{"compound": "carbon dangling bond back-bonded to three silicon atoms near the interface of SiO2 on the polar basal faces of 4H-SiC (model #4)", "system": "0.9 Å into the 4H-SiC from its (000-1) carbon-face interface with SiO2 (interface 2)", "method": "DFT-HSE06", "remark": "one site in one model; one charge is only metastable; this method failed its lab check", "E_t − E_v (+1/0), 4H-SiC [eV]": -0.22}